DFT results

When LaBiO₃ [R-3, No. 148] is calculated with r2SCAN meta-GGA, the bulk modulus under hydrostatic loading is 46.1 GPa.